Pd3AgSn2Sb6 (R-3); MACE-MPA-0 (machine-learned potential); lowest q = 0 optical phonon frequency ν$_{opt}$ (minus sign if imaginary) 40.78 1/cm
wurtzstannite ZnCu$_2$SiSe$_4$, at 2 GPa; mBJ; median ħω of optical transitions 5.699 eV